Computed values

[MACE-MPA-0 (machine-learned potential)] Cd1 Ga4 Se7 (space group No. 15): ΔEf = -0.55 eV atom⁻¹
[PBEsol+D3(BJ)] Ga4 N1 P3 (space group No. 156) (remark: doubtful: it includes the strain energy of another functional's geometry): ΔEf = -0.22 eV atom⁻¹
[SevenNet-l3i5 (machine-learned potential)] Ag3 Na1 Te4 Ti1 (space group No. 215): ΔEf = -0.49 eV atom⁻¹
[r2SCAN+rVV10] NaAu5Zn (space group I-4m2) (remark: doubtful: it includes the strain energy of another functional's geometry): ΔEf = -0.22 eV atom⁻¹
[SevenNet-0 (machine-learned potential)] Au2 Ta1 (space group No. 65): ΔEf = -0.07 eV atom⁻¹
[HSE06] Ba1 Sr2 Te4 Zn1 (space group No. 10) (remark: doubtful: it includes the strain energy of another functional's geometry): ΔEf = -1.41 eV atom⁻¹
[r2SCAN] Fe5Ni4Si3 (space group Imm2), Imm2 order with 50% unlike pairs (remark: doubtful: it includes the strain energy of another functional's geometry): ΔEf = -0.25 eV atom⁻¹
[MS-B86bl] RhPt4Ag3 (space group P3m1) (remark: doubtful: it includes the strain energy of another functional's geometry): ΔEf = 0.08 eV atom⁻¹
[RPA@r2SCAN] Al1 In3 N3 P1 (space group No. 156): ΔEf = -0.23 eV atom⁻¹
[r2SCAN] Ni2 Zn1 (space group No. 71): ΔEf = -0.10 eV atom⁻¹
[WC] C1 Mg1 Sc2 Sn1 (space group No. 123): ΔEf = -0.64 eV atom⁻¹
[r2SCAN] Ag5 Ni1 (space group No. 65): ΔEf = 0.14 eV atom⁻¹
[rVV10] β-KrF2: ΔEf = -0.17 eV atom⁻¹ [observed: KrF2 (solid): formation enthalpy 18.8 kJ/mol, or 0.0649 eV/atom (298 K)]
[OFR2] Al1 Ga3 N1 Sb3 (space group No. 160) (remark: doubtful: it includes the strain energy of another functional's geometry): ΔEf = 0.00 eV atom⁻¹
[PBEsol] As1 Ba1 F1 Mg1 O4 (space group No. 15): ΔEf = -2.48 eV atom⁻¹
[HSE06] Zn2Al2SiGeO8F2 (space group C2): ΔEf = -2.48 eV atom⁻¹
[RPA@PBEsol] In1 Mn2 W1 (space group No. 123) (remark: doubtful: it includes the strain energy of another functional's geometry): ΔEf = 0.15 eV atom⁻¹
[SevenNet-0 (machine-learned potential)] Hg1 Pb2 S5 Sn2 (space group No. 8), Cm ordering, 62% unlike pairs: ΔEf = -0.41 eV atom⁻¹
[r2SCAN] ZrScP4 (space group P6/mmm): ΔEf = -0.45 eV atom⁻¹
[MACE-MPA-0 (machine-learned potential)] Al1 S3 Sc3 Se3 (space group No. 146): ΔEf = -1.52 eV atom⁻¹
[r2SCAN] N2 Pb1 Si1 Ti4 (space group No. 187): ΔEf = -1.14 eV atom⁻¹
[r2SCAN] Fe7 Mn3 Pd2 Pt2 (space group No. 99) (remark: not the ground state; doubtful: it includes the strain energy of another functional's geometry): ΔEf = -0.05 eV atom⁻¹
[BEEF-vdW] Co4 Ni1 Pd5 (space group No. 10) (remark: doubtful: it includes the strain energy of another functional's geometry): ΔEf = 0.11 eV atom⁻¹
[HSE06] Bi1 H1 In1 Rb1 (space group No. 156): ΔEf = -0.28 eV atom⁻¹